Calculated properties

GaAl$_{4}$As$_{4}$Sb in No. 119 / HSE06 / calculated smallest direct gap 1.662 eV
ordered Mg$_{0.5}$Cd$_{0.5}$S in No. 115, (001) biaxial strain, ε = -3.6% / TPSS / calculated smallest direct gap 2.206 eV
CaTlAlS$_{4}$ in No. 63 / B3LYP / calculated smallest direct gap 2.041 eV
Al$_{4}$NP$_{3}$ in No. 38, in the Ga$_{4}$NP$_{3}$ lattice / r²SCAN+rVV10 (remark: doubtful: the gap is so narrow that the bands may be crossed or inverted) / calculated smallest direct gap 0.076 eV